The (11-20) surface plane of Pt2CuZn [R-3m, #166] (8.3 Å thick) was studied in v2-sregTM, where its work function φ equals 4.82 eV.

Within MVS, a neutral Se vacancy defect (Vac_Se) in a sheet of Nb2CSSe (supercell of 35 atoms) (remark: doubtful) is found to have a work function φ of 5.44 eV.

The (111) surface plane of ordered W0.5Mo0.5 [Fd-3m, #227] (7.3 Å thick) was studied in r2SCAN, where its work function φ equals 4.28 eV.

Cl substituting for Te (Cl_Te) in a sheet of Sc2PTe2 (dopant: Cl, 4.17%) was studied in SG4 (remark: doubtful), where its work function φ equals 5.05 eV.

The (110) surface plane of half-Heusler TiIrAs (6.2 Å thick) was studied in r2SCAN, where its work function φ equals 4.17 eV.

Within r²SCAN+SOC, the (101) surface plane of Mg2Pt [I4/mcm, #140] (10.5 Å thick) is found to have a work function φ of 3.84 eV.

The (110) surface plane of CoPtSi [F-43m, #216] (5.8 Å thick) was studied in PBEsol, where its work function φ equals 4.95 eV.

The (010) surface of HfNbNiSi2 [C2/m] (5.7 Å film) was studied in PBEsol, where its work function φ equals 4.40 eV.